- gaseous Os(C6H8)(C6H6) (C6H8 has SMILES C1=CCCC=C1), from the crystal with space group P212121, 4 formula units per primitive cell, hypothetical packing copied from the Ru analogue: rev-vdW-DF2 lowest harmonic vibrational wavenumber 31 cm-1